Simulation summary

## Ga₂LaPdSi (No. 5), indium atom occupying a silicon lattice site, 1 in 5
DFT-r2SCAN results
lattice constant a: 6.049 Å
lattice parameter b: 10.65 Å
unit cell dimension c: 4.272 Å
mean dopant-site bond length (CN = 5): 2.730 Å
ΔV/V (per-atom volumes): 2.735 %